{"compound": "α-quartz SiO2", "space_group": "P3221, no. 154", "system": "B dopant on a Si site adjacent to a C dopant on an O site, charge 0, C1 symmetry, local vibrational mode: the 2nd highest of 3, shared by the defect's C and B", "method": "RPBE at r2SCAN's lattice", "remark": "its lab check passed, but had no case like this", "harmonic wavenumber [cm-1]": 1308}
{"compound": "otherwise H-terminated Ge(110)", "system": "band of the S-H stretch of SH bonded to Ge (one mode per cell) at the reacting site after the step H2S(g) → SH* + H* (at two bonded surface atoms (bare Ge and bare Ge)), 1.4 nm² cell", "method": "PBEsol", "remark": "the product may have lower forms", "harmonic wavenumber [cm-1]": 2488}